Compound  Symmetry  System  Theory  Remark  Result
Ga2S2Te  I41md, tetragonal  neutral point defect V(S), 30-atom simulation cell  DFT (PBE)  -  avg. 1NN radial relaxation around the defect (+ outward, − inward) 0.048 Å; maximum host-atom displacement 1.023 Å
Ba4BiSb  I4mm, tetragonal  -  DFT (PBE)  -  density of states N(E) averaged over approximately E_F ± 0.2 eV 0.628 states/eV per atom
ordered PtS0.75Se1.25  P3m1, trigonal  point defect I(S) (site 1 of 3), 1-in-9 replacement  rev-vdW-DF2  -  substitutional energy 0.79 eV
ZrGeTe4(110) surface  Cmc21, orthorhombic  d_slab = 7.7 Å  PET-MAD-S 1.6+D3(BJ) (machine-learned potential)  -  E_surf 0.76 J/m²
ordered In0.5Ga0.5S  R3m, rhombohedral  2D slab, 3L  DFT (PBEsol)  doubtful  electron affinity 5.29 eV
ordered W0.5Mo0.5S1.25Se0.75  P3m1, trigonal  neutral point defect V(S) (site 4 of 5), 36-atom supercell, elemental reference states  rVV10  -  ΔE_f 3.32 eV
ordered InGa0.5Al0.5O3  Cm, monoclinic  -  HSE06@PBE  -  theoretical largest E_g near the Fermi energy 3.333 eV; theoretical E_LUMO − E_HOMO 3.333 eV
Be2PI  R3m, rhombohedral  2D slab, 1-layer slab  DFT-LDA  doubtful  electron affinity 2.95 eV
LaYTa2O8  P2  Cl substituting for O (site 1 of 4), 6.25% Cl  DFT (PBE)  -  unit cell dimension a 5.271 Å; b lattice parameter 5.913 Å; c-axis lattice parameter 5.520 Å; average distance from the dopant atom to the nearest neighboring atom 2.422 Å; atomic volume change ΔΩ/Ω_0 6.752 %
ordered HgS0.5Se0.5  P3m1, trigonal  point defect Cl(Se) (site 2 of 3), 1-in-9 replacement  DFT (PBE)  -  unit cell dimension a 4.360 Å; c-axis lattice parameter 21.28 Å; mean distance between the dopant and its 4 nearest neighbours 2.980 Å; atomic volume change ΔΩ/Ω_0 0.988 %
SbGaSe2Te  R3m, rhombohedral  -  DFT-LDA  -  volume 25.1 Å3/atom
Zr6PtGa2  P-62m, hexagonal  neutral point defect Pt(Ga), 27-atom supercell, elemental reference states  DFT (PBE)  -  ΔE_f -0.15 eV
ordered In1.5Ga0.5Se1.5S1.5  P1, triclinic  -  DFT (PBE)  doubtful  density of states N(E) averaged over approximately E_F ± 0.4 eV 0.031 states/eV per atom
RuFe2Pd  P4/mmm  (110) surface, 8.4 Å film  MACE-MPA-0 (machine-learned potential)  not the ground state  E_surf 1.72 J/m²
spinel CdIn2O4  Fd-3m, cubic  neutral point defect V(Cd), 28-atom simulation cell  PBE0  doubtful  theoretical largest E_g near the Fermi energy 2.122 eV
L11 NiCu  R-3m  (11-20) surface, 3.7 Å film  DFT (PBEsol)  -  magnetization M 0.22 μB per atom